Computed values

When the Mg_Hf defect in HZO (Pc) (ordered arrangement of the alloy atoms) is calculated with HSE06 hybrid DFT (remark: the host may rearrange around Mg_Hf(+1); a lower state of Mg_Hf(+1) may be missing; shallow levels aren't counted), the maximum stable charge is 1 e.
When Fe on Ga's site next to Zn on Ga's site in wurtzite GaN (P63mc) is calculated with HSE06 hybrid DFT (remark: shallow levels aren't counted), the maximum stable charge is 0 e and the q_min (most negative stable charge) is -1 e.
We ran HSE06 hybrid DFT on a Na_Mg-B_Mg pair in magnesium oxide (Fm-3m) (remark: shallow levels aren't counted) and found that its maximum stable charge is 1 e and its q_min (most negative stable charge) is -2 e.
When a Li_i-Cu_Ga pair in cubic gallium arsenide is calculated with HSE06 hybrid DFT (remark: shallow levels aren't counted), the maximum stable charge is 0 e and the q_min (most negative stable charge) is -1 e.
We ran HSE06 hybrid DFT on a P_Se-O_Se pair in 2H-tungsten diselenide (remark: shallow levels aren't counted) and found that its maximum stable charge is 0 e and its q_min (most negative stable charge) is -1 e.
We ran HSE06 hybrid DFT on a Mg_Si-B_C pair in 4H-silicon carbide (P63mc) (remark: B_C–Mg_Si(+3) can rearrange into a lower defect; B_C–Mg_Si can rearrange into a lower defect; shallow levels aren't counted) and found that its maximum stable charge is 3 e.
When a N_O-Al_Ga pair in beta-gallium oxide (C2/m) is calculated with HSE06 hybrid DFT (remark: Al_Ga–N_O(+5) may not be converged; the host may rearrange around Al_Ga–N_O(+5); shallow levels aren't counted), the maximum stable charge is 5 e.
When F on O's site next to Sr on La's site in hexagonal La2O3 (P-3m1) is calculated with HSE06 hybrid DFT (remark: shallow levels aren't counted), the maximum stable charge is 1 e and the q_min (most negative stable charge) is -2 e.
We ran HSE06 hybrid DFT on a Mg_In-Hf_In pair in bixbyite indium oxide (remark: shallow levels aren't counted) and found that its maximum stable charge is 1 e and its q_min (most negative stable charge) is 0 e.
We ran HSE06 hybrid DFT on Ga on Al's site next to Ga on Al's site in theta-Al2O3 (C2/m) (remark: shallow levels aren't counted) and found that its maximum stable charge is 0 e.
We ran HSE06 hybrid DFT on a Vac_N-C_B pair in boron nitride (F-43m) (remark: C_B–v_N can rearrange into a lower defect; shallow levels aren't counted) and found that its maximum stable charge is 2 e.
When a Zn_Ga-Cd_Ga pair in zinc-blende gallium phosphide (F-43m) is calculated with HSE06 hybrid DFT (remark: shallow levels aren't counted), the maximum stable charge is 0 e and the q_min (most negative stable charge) is -2 e.
We ran HSE06 hybrid DFT on a Ti_Si-C_Si pair in β-silicon nitride (remark: shallow levels aren't counted) and found that its maximum stable charge is 1 e.
We ran HSE06 hybrid DFT on a Zn_Si-As_Si pair in diamond cubic silicon (Fd-3m) (remark: shallow levels aren't counted) and found that its maximum stable charge is 1 e and its q_min (most negative stable charge) is -1 e.
We ran HSE06 hybrid DFT on a Zr_Hf-Al_Hf pair in monoclinic hafnium oxide (P21/c) (remark: the host may rearrange around Al_Hf–Zr_Hf(+1); shallow levels aren't counted) and found that its maximum stable charge is 1 e.
When a Si_Zr-Nb_Zr pair in monoclinic zirconia is calculated with HSE06 hybrid DFT (remark: shallow levels aren't counted), the maximum stable charge is 2 e and the q_min (most negative stable charge) is -3 e.